- SrAlF6 (Fm-3m), +3.6% biaxial strain in the (001) plane, other dimensions held: r2SCAN (remark: without LO-TO splitting) top optical phonon 593 cm-1
- Fr2AgBiBr2Cl4 (I4/mmm, #139): r2SCAN (remark: without LO-TO splitting) top optical phonon 249 cm-1